Compound  System  Functional  Remark  Result
amorphous SiO2 with a surface OH density of 4.1 nm⁻²  reaction O-H* + O-GeMe3* → (O)2GeMe2* + CH4 (later ligand exchange; following O-H* + GeMe4 → O-GeMe3* + CH4; the grafted Ge is bonded to one O of the surface), 1.45 nm² surface cell  transition-state theory on rev-vdW-DF2//r²SCAN+rVV10  r2SCAN+rVV10 missed its lab check on barriers; one patch of a glass that a learned potential made  log10 of the rate constant of crossing the barrier in s⁻¹ (100 °C) -14.6; log10 of the rate constant of crossing the barrier in s⁻¹ (200 °C) -9.0; log10 of the rate constant of crossing the barrier in s⁻¹ (300 °C) -5.3; log10 of the rate constant of crossing the barrier in s⁻¹ (400 °C) -2.8
Ge-terminated Si(001)-(2×1), clean apart from the reaction site, with Ge as the top atomic layer  reaction SiHCl* → SiCl* + H* (decomposition of an adsorbed fragment; the group's H moves to a surface Ge atom that is bonded to its site) bridging neighbouring atoms of two dimers in one row (Ge and Ge), surface cell area 2.36 nm²  transition-state theory on rev-vdW-DF2//r²SCAN+rVV10  r2SCAN+rVV10 missed its lab check on barriers; the reference surface relaxed to a lower form  log10 of the rate constant of crossing the barrier in s⁻¹ (400 °C) 7.0; log10 of the rate constant of crossing the barrier in s⁻¹ (600 °C) 8.5; log10 of the rate constant of crossing the barrier in s⁻¹ (800 °C) 9.4; log10 of the rate constant of crossing the barrier in s⁻¹ (1000 °C) 10.1
otherwise clean Si(001)-2×1, strained by −1.5% in its plane  reaction SiH2Cl* → SiHCl* + H* (decomposition of an adsorbed fragment; the group's H moves to a surface Si atom that is three or more bonds from its site, and its Si atom bonds to a surface Si atom that is two bonds from its site) at the two atoms of one dimer (Si-SiH2Cl and Si-Cl), 2.29 nm² cell  transition-state theory on r²SCAN+rVV10  this method missed its lab check on barriers; a bare dimer is flat rather than buckled in some state; a spin crossing wasn't calculated; the reference surface relaxed to a lower form  log10 of the rate constant of crossing the barrier in s⁻¹ (400 °C) 6.1; log10 of the rate constant of crossing the barrier in s⁻¹ (600 °C) 7.6; log10 of the rate constant of crossing the barrier in s⁻¹ (800 °C) 8.6; log10 of the rate constant of crossing the barrier in s⁻¹ (1000 °C) 9.3
β-Si3N4(0001) with NH2 and NH coverages of 6.0 and 6.0 nm⁻²  etch step (*N)2(*NH)Si(OH) + H2O(g) + NH3(g) → (*N)(*NH)Si(OH)2 + *NH + NH3(g) (H2O breaking the Si-N back bond (to *N), with NH3 as the proton's relay), 1.50 nm² supercell  transition-state theory on r²SCAN+rVV10  this method missed its lab check on barriers  log10 of the rate constant of crossing the barrier in s⁻¹ (from the adsorbed state, 25 °C) -27.0; log10 of the rate constant of crossing the barrier in s⁻¹ (from the adsorbed state, 250 °C) -10.5; log10 of the rate constant of crossing the barrier in s⁻¹ (from the adsorbed state, 600 °C) -1.7
(111) surface of germanium with every outermost atom terminated by a single hydrogen atom  etch step (*Ge)SiH3 + HF(g) + H2O(g) → *GeH + H2O(g) + SiH3F(g) (HF breaking the last Si-Ge back bond, with H2O as the proton's relay), 1.25 nm² supercell  transition-state theory on r²SCAN+rVV10  this method missed its lab check on barriers  log10 of the rate constant of crossing the barrier in s⁻¹ (from the adsorbed state, 25 °C) -6.0; log10 of the rate constant of crossing the barrier in s⁻¹ (from the adsorbed state, 250 °C) 0.8; log10 of the rate constant of crossing the barrier in s⁻¹ (from the adsorbed state, 600 °C) 4.2